{"formula": "Sn₂SeTe", "sg": "C2/m", "xc": "rev-vdW-DF2", "volume [Å³/atom]": 29.3}
{"formula": "CoTiSbO6", "sg": "P42nm", "xc": "PBE+U", "net spin moment [Bohr magnetons per atom]": 0.00}
{"formula": "SnWO5", "sg": "Pm", "xc": "PBE", "remark": "doubtful", "hole conductivity effective mass (directional harmonic mean) [m₀]": 2.186}
{"formula": "Mn2Pt2GaBi", "sg": "R3m", "case": "spins ferromagnetic", "xc": "PW91", "theoretical electronic band gap [eV]": 0.00}